formula; symmetry; case; theory; remark; distance from the Pt atom to its nearest neighbour, F (charge -1) [Å]; displacement of the Pt atom from the lattice site (charge -1) [Å]; distance from the Pt atom to its nearest neighbour, F (charge -2) [Å]; displacement of the Pt atom from the lattice site (charge -2) [Å]; distance from the Pt atom to its nearest neighbour, Ca (charge -4) [Å]; displacement of the Pt atom from the lattice site (charge -4) [Å]
CaF2; Fm-3m; Pt substituting for Ca; DFT-HSE06; this charge state isn't settled; 2.10; 1.13; 2.01; 1.26; 2.74; 1.31